Ca2ScPt7P3 (I-4m2), neutral Pt vacancy (site 2 of 4), 26-atom cell
functional: r2SCAN
near-Fermi-level density of states (DOS, window half-width ≈ 0.4 eV): 0.330 states/eV per atom

InY₂N (R-3m), P on the N site, 1 of 7 replaced
functional: HSE06
near-Fermi-level density of states (DOS, window half-width ≈ 0.4 eV): 0.411 states/eV per atom

Mo₈Ti₂Ge₃Si₃ (P1), neutral Si-site vacancy (site 2 of 2), supercell of 32 atoms
functional: r2SCAN
near-Fermi-level density of states (DOS, window half-width ≈ 0.4 eV): 0.531 states/eV per atom

Hf₄C₃S (R-3m), neutral C-on-S antisite defect, supercell of 32 atoms
functional: r2SCAN
near-Fermi-level density of states (DOS, window half-width ≈ 0.4 eV): 0.210 states/eV per atom

hexagonal ZrO
functional: HSE06
remark: doubtful: the average over energy may be far from the value at the Fermi level itself, and can even change the other way
near-Fermi-level density of states (DOS, window half-width ≈ 0.4 eV): 0.024 states/eV per atom

Ni₇PdGe₂Si₆ (Pm), neutral Ni-site vacancy (next to 2 Ni, 2 Pd and 6 Si), supercell of 32 atoms
functional: HSE03
near-Fermi-level density of states (DOS, window half-width ≈ 0.4 eV): 0.244 states/eV per atom

PtCo₂ (I4/mmm)
functional: OFR2
near-Fermi-level density of states (DOS, window half-width ≈ 0.4 eV): 0.974 states/eV per atom
spin polarization near E_F: -58.48 %
highest spin moment of any atom: 1.814 Bohr magnetons

Ni₄Co₂FeMn (P-4m2), Cu on the Mn site, 1 of 4 replaced
functional: r2SCAN+rVV10
near-Fermi-level density of states (DOS, window half-width ≈ 0.4 eV): 0.698 states/eV per atom
spin polarization near E_F: -55.64 %
total magnetization of the cell: 47.03 Bohr magnetons
highest spin moment of any atom: 3.536 Bohr magnetons